According to r2SCAN, ZnLuLiN2 (P3m1) (temperature: 300) has a largest eigenvalue of κ_lat (r2SCAN, phonon BTE, T = 300 K) of 10.53 W m⁻¹ K⁻¹, a r2SCAN-BTE orientationally averaged lattice thermal conductivity at 300 K in the isotopically pure limit of 9.85 W m⁻¹ K⁻¹, a four-phonon scattering fraction for heat-carrying modes at 300 K from the Boltzmann transport equation with r2SCAN of 6 % and a phonon mean free path at 50% cumulative lattice thermal conductivity at 300 K (BTE, r2SCAN) of 54.7 nm.
According to r2SCAN, Rb2GeS3 (C2/m) (temperature: 300) has a largest eigenvalue of κ_lat (r2SCAN, phonon BTE, T = 300 K) of 0.62 W m⁻¹ K⁻¹, a smallest eigenvalue of the κL tensor at 300 K (r2SCAN-BTE) of 0.42 W m⁻¹ K⁻¹, a ratio of largest to smallest principal lattice thermal conductivity at 300 K from the phonon Boltzmann equation at the r²SCAN level of 1.49, a r2SCAN-BTE orientationally averaged lattice thermal conductivity at 300 K in the isotopically pure limit of 0.54 W m⁻¹ K⁻¹, a mean phonon Γ/ω (r2SCAN, 300 K) of 7.0 % and an off-diagonal share of κ_lat at 300 K with the r2SCAN meta-GGA of 27 %.
At the r2SCAN level, orthorhombic perovskite RhTmO3 (temperature: 300) shows a largest eigenvalue of κ_lat (r2SCAN, phonon BTE, T = 300 K) of 2.60 W m⁻¹ K⁻¹, a r2SCAN-BTE orientationally averaged lattice thermal conductivity at 300 K in the isotopically pure limit of 2.35 W m⁻¹ K⁻¹, a four-phonon scattering fraction for heat-carrying modes at 300 K from the Boltzmann transport equation with r2SCAN of 32 % and a phonon mean free path at 50% cumulative lattice thermal conductivity at 300 K (BTE, r2SCAN) of 3.2 nm.
According to r2SCAN+rVV10, wurtzite CdSe (P6_3mc) (temperature: 300, grain: 50) has a largest eigenvalue of κ_lat (r2SCAN, phonon BTE, T = 300 K) of 5.48 W m⁻¹ K⁻¹, a r2SCAN-BTE orientationally averaged lattice thermal conductivity at 300 K in the isotopically pure limit of 5.27 W m⁻¹ K⁻¹, a four-phonon scattering fraction for heat-carrying modes at 300 K from the Boltzmann transport equation with r2SCAN of 45 %, a phonon mean free path at 50% cumulative lattice thermal conductivity at 300 K (BTE, r2SCAN) of 70.0 nm and a lattice thermal conductivity relative to bulk for a grain size of 50 nm at 300 K (dispersion-corrected r2SCAN) of 46 %.
According to r2SCAN, WLi3O3N (Pmn2_1) has a largest eigenvalue of κ_lat (r2SCAN, phonon BTE, T = 300 K) of 16.26 W m⁻¹ K⁻¹, a phonon mean free path at 50% cumulative lattice thermal conductivity at 300 K (BTE, r2SCAN) of 58.8 nm, a r2SCAN-BTE orientationally averaged lattice thermal conductivity at 300 K in the isotopically pure limit of 12.93 W m⁻¹ K⁻¹ and a four-phonon scattering fraction for heat-carrying modes at 300 K from the Boltzmann transport equation with r2SCAN of 6 %.
At the r2SCAN level, TaNdO4 (P2_1/c) (temperature: 300) shows a largest eigenvalue of κ_lat (r2SCAN, phonon BTE, T = 300 K) of 3.96 W m⁻¹ K⁻¹, a r2SCAN-BTE orientationally averaged lattice thermal conductivity at 300 K in the isotopically pure limit of 3.06 W m⁻¹ K⁻¹, a four-phonon scattering fraction for heat-carrying modes at 300 K from the Boltzmann transport equation with r2SCAN of 11 % and a phonon mean free path at 50% cumulative lattice thermal conductivity at 300 K (BTE, r2SCAN) of 9.7 nm.
At the r2SCAN level, BeCu2SiS4 (I-4) (temperature: 300) shows a largest eigenvalue of κ_lat (r2SCAN, phonon BTE, T = 300 K) of 8.20 W m⁻¹ K⁻¹, a r2SCAN-BTE orientationally averaged lattice thermal conductivity at 300 K in the isotopically pure limit of 8.05 W m⁻¹ K⁻¹, a four-phonon scattering fraction for heat-carrying modes at 300 K from the Boltzmann transport equation with r2SCAN of 11 % and a phonon mean free path at 50% cumulative lattice thermal conductivity at 300 K (BTE, r2SCAN) of 244.2 nm.
At the r2SCAN level, NaCaSb (F-43m) (temperature: 300) shows a largest eigenvalue of κ_lat (r2SCAN, phonon BTE, T = 300 K) of 5.39 W m⁻¹ K⁻¹, a r2SCAN-BTE orientationally averaged lattice thermal conductivity at 300 K in the isotopically pure limit of 5.43 W m⁻¹ K⁻¹, a four-phonon scattering fraction for heat-carrying modes at 300 K from the Boltzmann transport equation with r2SCAN of 8 % and a phonon mean free path at 50% cumulative lattice thermal conductivity at 300 K (BTE, r2SCAN) of 29.4 nm.
At the r2SCAN level, LuN (Fm-3m) (temperature: 300) shows a largest eigenvalue of κ_lat (r2SCAN, phonon BTE, T = 300 K) of 31.38 W m⁻¹ K⁻¹, a r2SCAN-BTE orientationally averaged lattice thermal conductivity at 300 K in the isotopically pure limit of 31.40 W m⁻¹ K⁻¹, a four-phonon scattering fraction for heat-carrying modes at 300 K from the Boltzmann transport equation with r2SCAN of 12 % and a phonon mean free path at 50% cumulative lattice thermal conductivity at 300 K (BTE, r2SCAN) of 44.4 nm.
At the r2SCAN level, AlSnO4B (Pnma) (temperature: 300) shows a largest eigenvalue of κ_lat (r2SCAN, phonon BTE, T = 300 K) of 9.74 W m⁻¹ K⁻¹, a r2SCAN-BTE orientationally averaged lattice thermal conductivity at 300 K in the isotopically pure limit of 7.66 W m⁻¹ K⁻¹, a four-phonon scattering fraction for heat-carrying modes at 300 K from the Boltzmann transport equation with r2SCAN of 4 % and a phonon mean free path at 50% cumulative lattice thermal conductivity at 300 K (BTE, r2SCAN) of 61.6 nm.
According to r2SCAN, arsenopyrite-type FeAsSe (temperature: 300) has a largest eigenvalue of κ_lat (r2SCAN, phonon BTE, T = 300 K) of 26.42 W m⁻¹ K⁻¹, a smallest eigenvalue of the κL tensor at 300 K (r2SCAN-BTE) of 23.45 W m⁻¹ K⁻¹, a ratio of largest to smallest principal lattice thermal conductivity at 300 K from the phonon Boltzmann equation at the r²SCAN level of 1.13, a r2SCAN-BTE orientationally averaged lattice thermal conductivity at 300 K in the isotopically pure limit of 26.60 W m⁻¹ K⁻¹, a ⟨Γ/ω⟩ (phonon BTE, r2SCAN, 300 K) of 0.2 % and a Wigner coherence term as a fraction of the total lattice thermal conductivity at 300 K (r2SCAN, Boltzmann transport) of 1 %.
According to r2SCAN, IrSbS (Pmn2_1) (temperature: 300) has a largest eigenvalue of κ_lat (r2SCAN, phonon BTE, T = 300 K) of 31.16 W m⁻¹ K⁻¹, a smallest eigenvalue of the κL tensor at 300 K (r2SCAN-BTE) of 20.51 W m⁻¹ K⁻¹, a ratio of largest to smallest principal lattice thermal conductivity at 300 K from the phonon Boltzmann equation at the r²SCAN level of 1.52, a r2SCAN-BTE orientationally averaged lattice thermal conductivity at 300 K in the isotopically pure limit of 26.33 W m⁻¹ K⁻¹, a ⟨Γ/ω⟩ (phonon BTE, r2SCAN, 300 K) of 0.3 % and a Wigner coherence term as a fraction of the total lattice thermal conductivity at 300 K (r2SCAN, Boltzmann transport) of 0.0 %.
According to r2SCAN+rVV10, β-SrBr2 (Fm-3m) (temperature: 300) has a largest eigenvalue of κ_lat (r2SCAN, phonon BTE, T = 300 K) of 1.73 W m⁻¹ K⁻¹, a smallest eigenvalue of the κL tensor at 300 K (r2SCAN-BTE) of 1.73 W m⁻¹ K⁻¹, a ratio of largest to smallest principal lattice thermal conductivity at 300 K from the phonon Boltzmann equation at the r²SCAN level of 1.00, a r2SCAN-BTE orientationally averaged lattice thermal conductivity at 300 K in the isotopically pure limit of 1.73 W m⁻¹ K⁻¹, a ⟨Γ/ω⟩ (phonon BTE, r2SCAN, 300 K) of 6.6 % and a Wigner coherence term as a fraction of the total lattice thermal conductivity at 300 K (r2SCAN, Boltzmann transport) of 11 %.
At the r2SCAN level, CuCa2PS (P6_3/mmc) (temperature: 300) shows a largest eigenvalue of κ_lat (r2SCAN, phonon BTE, T = 300 K) of 8.98 W m⁻¹ K⁻¹, a lattice thermal conductivity along the least conductive direction at 300 K (r2SCAN) of 4.53 W m⁻¹ K⁻¹, a lattice thermal conductivity anisotropy κ_max/κ_min at 300 K (r2SCAN) of 2.0, a r2SCAN-BTE orientationally averaged lattice thermal conductivity at 300 K in the isotopically pure limit of 7.74 W m⁻¹ K⁻¹, a mean phonon Γ/ω (r2SCAN, 300 K) of 1.1 % and a four-phonon scattering fraction for heat-carrying modes at 300 K from the Boltzmann transport equation with r2SCAN of 7 %.
According to r2SCAN, CdNaSb (F-43m) (temperature: 300) has a largest eigenvalue of κ_lat (r2SCAN, phonon BTE, T = 300 K) of 2.05 W m⁻¹ K⁻¹, a r2SCAN-BTE orientationally averaged lattice thermal conductivity at 300 K in the isotopically pure limit of 2.06 W m⁻¹ K⁻¹, a four-phonon scattering fraction for heat-carrying modes at 300 K from the Boltzmann transport equation with r2SCAN of 10 % and a phonon mean free path at 50% cumulative lattice thermal conductivity at 300 K (BTE, r2SCAN) of 30.3 nm.
At the r2SCAN level, ordered NaBr0.2Cl0.8 (R-3m) shows a largest eigenvalue of κ_lat (r2SCAN, phonon BTE, T = 300 K) of 2.82 W m⁻¹ K⁻¹, a phonon mean free path at 50% cumulative lattice thermal conductivity at 300 K (BTE, r2SCAN) of 6.8 nm, a r2SCAN-BTE orientationally averaged lattice thermal conductivity at 300 K in the isotopically pure limit of 2.56 W m⁻¹ K⁻¹ and a four-phonon scattering fraction for heat-carrying modes at 300 K from the Boltzmann transport equation with r2SCAN of 22 %.
According to r2SCAN+rVV10, CsIBr2 (Pnma) (temperature: 300) has a largest eigenvalue of κ_lat (r2SCAN, phonon BTE, T = 300 K) of 0.32 W m⁻¹ K⁻¹, a smallest eigenvalue of the κL tensor at 300 K (r2SCAN-BTE) of 0.26 W m⁻¹ K⁻¹, a ratio of largest to smallest principal lattice thermal conductivity at 300 K from the phonon Boltzmann equation at the r²SCAN level of 1.21, a r2SCAN-BTE orientationally averaged lattice thermal conductivity at 300 K in the isotopically pure limit of 0.28 W m⁻¹ K⁻¹, a mean relative phonon linewidth at 300 K (dispersion-corrected r2SCAN) of 6.7 % and an off-diagonal share of the phonon thermal conductivity at 300 K (r2SCAN including dispersion interactions) of 32 %.
At the r2SCAN level, VPrO4 (I4_1/amd) shows a largest eigenvalue of κ_lat (r2SCAN, phonon BTE, T = 300 K) of 11.32 W m⁻¹ K⁻¹, a phonon mean free path at 50% cumulative lattice thermal conductivity at 300 K (BTE, r2SCAN) of 46.5 nm, a r2SCAN-BTE orientationally averaged lattice thermal conductivity at 300 K in the isotopically pure limit of 9.31 W m⁻¹ K⁻¹, a four-phonon scattering fraction for heat-carrying modes at 300 K from the Boltzmann transport equation with r2SCAN of 8 %, a r2SCAN phonon thermal conductivity in the a direction at 300 K from Boltzmann transport theory of 8.30 W m⁻¹ K⁻¹ and a r2SCAN lattice thermal conductivity κL in the b direction at 300 K from the phonon Boltzmann equation of 8.30 W m⁻¹ K⁻¹.
According to r2SCAN, BiSrO2Br (Cmcm) (temperature: 300) has a largest eigenvalue of κ_lat (r2SCAN, phonon BTE, T = 300 K) of 5.59 W m⁻¹ K⁻¹, a r2SCAN-BTE orientationally averaged lattice thermal conductivity at 300 K in the isotopically pure limit of 3.36 W m⁻¹ K⁻¹, a four-phonon scattering fraction for heat-carrying modes at 300 K from the Boltzmann transport equation with r2SCAN of 13 % and a phonon mean free path at 50% cumulative lattice thermal conductivity at 300 K (BTE, r2SCAN) of 16.3 nm.
At the r2SCAN level, PtLi2O3 (C2/m) (temperature: 300, grain: 20) shows a largest eigenvalue of κ_lat (r2SCAN, phonon BTE, T = 300 K) of 4.63 W m⁻¹ K⁻¹, a r2SCAN-BTE orientationally averaged lattice thermal conductivity at 300 K in the isotopically pure limit of 4.07 W m⁻¹ K⁻¹, a four-phonon scattering fraction for heat-carrying modes at 300 K from the Boltzmann transport equation with r2SCAN of 22 % and a phonon mean free path at 50% cumulative lattice thermal conductivity at 300 K (BTE, r2SCAN) of 16.7 nm.
At the r2SCAN level, Ho2VO8P (I-4m2) shows a largest eigenvalue of κ_lat (r2SCAN, phonon BTE, T = 300 K) of 9.38 W m⁻¹ K⁻¹, a phonon mean free path at 50% cumulative lattice thermal conductivity at 300 K (BTE, r2SCAN) of 49.9 nm, a r2SCAN-BTE orientationally averaged lattice thermal conductivity at 300 K in the isotopically pure limit of 8.01 W m⁻¹ K⁻¹ and a four-phonon scattering fraction for heat-carrying modes at 300 K from the Boltzmann transport equation with r2SCAN of 5 %.
According to r2SCAN, SnTiO4 (Cmm2) (temperature: 300) has a largest eigenvalue of κ_lat (r2SCAN, phonon BTE, T = 300 K) of 16.84 W m⁻¹ K⁻¹, a smallest eigenvalue of the κL tensor at 300 K (r2SCAN-BTE) of 9.36 W m⁻¹ K⁻¹, a ratio of largest to smallest principal lattice thermal conductivity at 300 K from the phonon Boltzmann equation at the r²SCAN level of 1.80, a r2SCAN-BTE orientationally averaged lattice thermal conductivity at 300 K in the isotopically pure limit of 13.30 W m⁻¹ K⁻¹, a ⟨Γ/ω⟩ (phonon BTE, r2SCAN, 300 K) of 3.0 % and a Wigner coherence term as a fraction of the total lattice thermal conductivity at 300 K (r2SCAN, Boltzmann transport) of 4 %.
At the r2SCAN level, AgNdTe2 (P2_12_12) (temperature: 300) shows a largest eigenvalue of κ_lat (r2SCAN, phonon BTE, T = 300 K) of 0.65 W m⁻¹ K⁻¹, a r2SCAN-BTE orientationally averaged lattice thermal conductivity at 300 K in the isotopically pure limit of 0.64 W m⁻¹ K⁻¹, a four-phonon scattering fraction for heat-carrying modes at 300 K from the Boltzmann transport equation with r2SCAN of 13 %, a phonon mean free path at 50% cumulative lattice thermal conductivity at 300 K (BTE, r2SCAN) of 30.0 nm, a r2SCAN phonon thermal conductivity in the a direction at 300 K from Boltzmann transport theory of 0.63 W m⁻¹ K⁻¹ and a r2SCAN lattice thermal conductivity κL in the b direction at 300 K from the phonon Boltzmann equation of 0.65 W m⁻¹ K⁻¹.
At the r2SCAN level, UCa3O6 (P2_1/c) (temperature: 300) shows a largest eigenvalue of κ_lat (r2SCAN, phonon BTE, T = 300 K) of 1.76 W m⁻¹ K⁻¹, a r2SCAN-BTE orientationally averaged lattice thermal conductivity at 300 K in the isotopically pure limit of 1.61 W m⁻¹ K⁻¹, a four-phonon scattering fraction for heat-carrying modes at 300 K from the Boltzmann transport equation with r2SCAN of 28 % and a phonon mean free path at 50% cumulative lattice thermal conductivity at 300 K (BTE, r2SCAN) of 1.8 nm.
According to r2SCAN, AlRh(BO3)2 (R-3) (temperature: 300, grain: 20) has a largest eigenvalue of κ_lat (r2SCAN, phonon BTE, T = 300 K) of 47.46 W m⁻¹ K⁻¹, a r2SCAN-BTE orientationally averaged lattice thermal conductivity at 300 K in the isotopically pure limit of 43.70 W m⁻¹ K⁻¹, a four-phonon scattering fraction for heat-carrying modes at 300 K from the Boltzmann transport equation with r2SCAN of 2 % and a phonon mean free path at 50% cumulative lattice thermal conductivity at 300 K (BTE, r2SCAN) of 111.4 nm.
At the r2SCAN level, MgBiLiO4 (Imma) (temperature: 300) shows a largest eigenvalue of κ_lat (r2SCAN, phonon BTE, T = 300 K) of 11.45 W m⁻¹ K⁻¹, a lattice thermal conductivity along the least conductive direction at 300 K (r2SCAN) of 7.35 W m⁻¹ K⁻¹, a lattice thermal conductivity anisotropy κ_max/κ_min at 300 K (r2SCAN) of 1.6, a r2SCAN-BTE orientationally averaged lattice thermal conductivity at 300 K in the isotopically pure limit of 9.26 W m⁻¹ K⁻¹, a mean phonon Γ/ω (r2SCAN, 300 K) of 1.7 % and a Wigner coherence term as a fraction of the total lattice thermal conductivity at 300 K (r2SCAN, Boltzmann transport) of 4 %.
At the r2SCAN level, AlKGe (P-6m2) (temperature: 300, grain: 50) shows a largest eigenvalue of κ_lat (r2SCAN, phonon BTE, T = 300 K) of 7.55 W m⁻¹ K⁻¹, a r2SCAN-BTE orientationally averaged lattice thermal conductivity at 300 K in the isotopically pure limit of 5.83 W m⁻¹ K⁻¹, a four-phonon scattering fraction for heat-carrying modes at 300 K from the Boltzmann transport equation with r2SCAN of 18 %, a phonon mean free path at 50% cumulative lattice thermal conductivity at 300 K (BTE, r2SCAN) of 24.2 nm and a fraction of bulk lattice thermal conductivity retained at a grain size of 50 nm at 300 K (r2SCAN) of 57 %.
According to r2SCAN, CuSrAs (P6_3/mmc) (temperature: 300) has a largest eigenvalue of κ_lat (r2SCAN, phonon BTE, T = 300 K) of 6.06 W m⁻¹ K⁻¹, a smallest eigenvalue of the κL tensor at 300 K (r2SCAN-BTE) of 4.15 W m⁻¹ K⁻¹, a ratio of largest to smallest principal lattice thermal conductivity at 300 K from the phonon Boltzmann equation at the r²SCAN level of 1.46, a r2SCAN-BTE orientationally averaged lattice thermal conductivity at 300 K in the isotopically pure limit of 5.47 W m⁻¹ K⁻¹, a mean phonon Γ/ω (r2SCAN, 300 K) of 1.5 % and a Wigner coherence term as a fraction of the total lattice thermal conductivity at 300 K (r2SCAN, Boltzmann transport) of 2 %.
According to r2SCAN, GaInZnO4 (R3m) (temperature: 300) has a largest eigenvalue of κ_lat (r2SCAN, phonon BTE, T = 300 K) of 25.56 W m⁻¹ K⁻¹, a r2SCAN-BTE orientationally averaged lattice thermal conductivity at 300 K in the isotopically pure limit of 23.29 W m⁻¹ K⁻¹, a four-phonon scattering fraction for heat-carrying modes at 300 K from the Boltzmann transport equation with r2SCAN of 6 % and a phonon mean free path at 50% cumulative lattice thermal conductivity at 300 K (BTE, r2SCAN) of 141.0 nm.
At the r2SCAN level, spinel Sc2ZnSe4 (temperature: 300, grain: 50) shows a largest eigenvalue of κ_lat (r2SCAN, phonon BTE, T = 300 K) of 6.59 W m⁻¹ K⁻¹, a smallest eigenvalue of the κL tensor at 300 K (r2SCAN-BTE) of 6.59 W m⁻¹ K⁻¹, a ratio of largest to smallest principal lattice thermal conductivity at 300 K from the phonon Boltzmann equation at the r²SCAN level of 1.00, a r2SCAN-BTE orientationally averaged lattice thermal conductivity at 300 K in the isotopically pure limit of 6.70 W m⁻¹ K⁻¹, a ⟨Γ/ω⟩ (phonon BTE, r2SCAN, 300 K) of 1.4 % and a Wigner coherence term as a fraction of the total lattice thermal conductivity at 300 K (r2SCAN, Boltzmann transport) of 4 %.
According to r2SCAN, Al3Be3C3N (R3m) (temperature: 300) has a largest eigenvalue of κ_lat (r2SCAN, phonon BTE, T = 300 K) of 25.19 W m⁻¹ K⁻¹, a lattice thermal conductivity along the least conductive direction at 300 K (r2SCAN) of 24.98 W m⁻¹ K⁻¹, a lattice thermal conductivity anisotropy κ_max/κ_min at 300 K (r2SCAN) of 1.0, a r2SCAN-BTE orientationally averaged lattice thermal conductivity at 300 K in the isotopically pure limit of 25.06 W m⁻¹ K⁻¹, a mean phonon Γ/ω (r2SCAN, 300 K) of 1.1 % and a Wigner coherence term as a fraction of the total lattice thermal conductivity at 300 K (r2SCAN, Boltzmann transport) of 2 %.
At the r2SCAN level, Ra2SiO4 (Pnma) (temperature: 300) shows a largest eigenvalue of κ_lat (r2SCAN, phonon BTE, T = 300 K) of 1.29 W m⁻¹ K⁻¹, a r2SCAN-BTE orientationally averaged lattice thermal conductivity at 300 K in the isotopically pure limit of 1.14 W m⁻¹ K⁻¹, a four-phonon scattering fraction for heat-carrying modes at 300 K from the Boltzmann transport equation with r2SCAN of 16 % and a phonon mean free path at 50% cumulative lattice thermal conductivity at 300 K (BTE, r2SCAN) of 15.4 nm.